## 3C-SiC in F-43m, Y on Si's site, charge -1, no free-carrier scattering
PBEsol (partly with r2SCAN force constants) + T-matrix and Boltzmann transport results
remark: the same calculation in r2SCAN missed its lab check on dopants that give free carriers; the defect's scattering is probably a little low; may not be converged in the phonon mesh; from a small supercell, whose images affect the defect strongly
threshold defect concentration (lowering the lattice thermal conductivity at 300 K by 10%): 1.5e+18 cm⁻³
threshold defect concentration (lowering the lattice thermal conductivity at 300 K by 50%): 4.7e+19 cm⁻³

## diamond (C), interstitial As atom (As_i), q = +1, 2 unpaired spins, without phonon-carrier scattering
PBEsol (partly with r2SCAN force constants) + T-matrix and Boltzmann transport results
remark: the same calculation in r2SCAN missed its lab check on dopants that give free carriers; leaves out scattering by the defect's spin or reorientation; from a small supercell, whose images affect the defect strongly
threshold defect concentration (lowering the lattice thermal conductivity at 300 K by 10%): 7.9e+17 cm⁻³
threshold defect concentration (lowering the lattice thermal conductivity at 300 K by 50%): 1.2e+19 cm⁻³

## w-AlN, Ta-for-Al substitution (Ta_Al), uncharged, 2 unpaired electrons per defect, mean over crystal directions
PBEsol (partly with r2SCAN force constants) + T-matrix and Boltzmann transport results
remark: the same calculation in r2SCAN missed its lab check; leaves out scattering by the defect's spin or reorientation
threshold defect concentration (lowering the lattice thermal conductivity at 300 K by 10%): 1.3e+18 cm⁻³
threshold defect concentration (lowering the lattice thermal conductivity at 300 K by 50%): 3.1e+19 cm⁻³